DFT results

[r2SCAN meta-GGA] amorphous InGaZnO4 with a low mass density of 4.75 g cm⁻³, O atom (bonded to 1 In and 2 Zn; 3.03 Å from the defect) at an O vacancy holding one H (charge +1; as H on metal; the missing O was bonded to 2 In and 1 Zn; nearest metals In at 2.1 Å, Zn at 2.5 Å, In at 2.6 Å, Zn at 2.9 Å and Zn at 3.7 Å) (remark: such values missed their lab check; a learned potential made the glass): oxygen-17 quadrupolar coupling C_Q = 5.23 MHz, asymmetry η_Q of the quadrupole coupling tensor = 0.63
[transition-state theory on r2SCAN+rVV10] non-crystalline HfO2 with 6.7 surface OH groups per square nanometer, reaction OH* + PhPO3H2 → C6H6O3P* + H2O (with further changes of bonds; PhPO3H2 = phenylphosphonic acid), surface cell area 1.19 nm², p = 10 Pa (remark: this method missed its lab check on sticking probabilities; one patch of a glass that a learned potential made; with estimated vibrations): k_B T² d ln k/dT for the reaction from the adsorbed state at 250 °C = 0.12 eV, log₁₀ of the Arrhenius prefactor for the surface reaction starting from the adsorbed state, in s⁻¹, at 250 °C = 12.4, log10 of the rate constant from the adsorbed state in s⁻¹ at 250 °C = 11.2, log10 of the reaction probability at 250 °C = 0.0
[ωB97M-V//ωB97X-D3(BJ)] gas-phase dissociation CF3SF5⁺ (in loosely held pieces) → SF4CF3⁺ (as loosely held pieces) + F, parent molecule: trifluoromethylsulfur pentafluoride (remark: not checked against measurements): reaction energy for dissociation at 0 K = 0.62 eV
[rev-vdW-DF2] Si(100)-(2×1), with one H on each dimer atom, band of the antisymmetric deformation of CH3 bonded to N (mixed with the antisymmetric deformation of CH3 bonded to C; 6 modes per cell) at the reacting site after the step Si-H* + Hf(NEtMe)4 → Si-Hf(NEtMe)3* + HNEtMe, 1.2 nm² cell (remark: the product may have lower forms): harmonic freq. (intensity-weighted avg.) = 1433 cm⁻¹
[r2SCAN+rVV10//rev-vdW-DF2] CH3C(CH)CC(CH)CH3* + O* → CH3C(C)CC(CH)CH3* + OH* on Ru(10-11) (remark: the same calculation in rev-vdW-DF2 missed its lab check; close to its periodic image, so may depend on the cell's size): E_a relative to separately adsorbed reactants = 1.42 eV
[rev-vdW-DF2//r2SCAN+rVV10] Mo(110) surface carrying 3.6 adsorbed nitrogen atoms per nm², with no termination before adsorption, reaction NH3(g) → N(surface) + 3/2 H2(g), simulation cell with a 0.84 nm² cross-section parallel to the surface (remark: r2SCAN+rVV10 missed its lab check): cumulative average reaction energy up to this coverage, starting from zero = -1.04 eV
[RPBE//r2SCAN+rVV10] amorphous RuO2 film on Ru(0001) bearing 3.8 OH/nm² (model of the native oxide on Ru), WF6 adsorbed, cell footprint 1.57 nm² (remark: not checked against measurements; includes a rearrangement of the surface; its electronic state is in doubt; one patch of a glass that a learned potential made): non-dissociative adsorption energy (negative if bound) = 0.47 eV
[r2SCAN+rVV10] noncrystalline SiO2 surface with 4.1 OH per 100 Å², etch step (*O)3SiF + COF2(g) → (*O)2SiF2 + *OCOF (COF2 breaking the Si-O back bond), at the Si atom initially bonded to one F (1.58 Å) and three O (1.60, 1.61, 1.63 Å), 1.63 Å bond cleaved, 1.45 nm² surface cell (remark: one patch of a glass that a learned potential made; one site of one small amorphous model; the reference surface relaxed to a lower form; the surface is metastable, as it has a lower form): zero-point energy correction to the barrier relative to the adsorbed reactant = -0.02 eV, zero-point vibrational energy (ZPVE) contribution to the transition state energy relative to isolated reactants = 0.00 eV, ZPE correction to the reactant adsorption energy = 0.02 eV, zero-point energy correction to the reaction energy relative to the separated reactants = 0.02 eV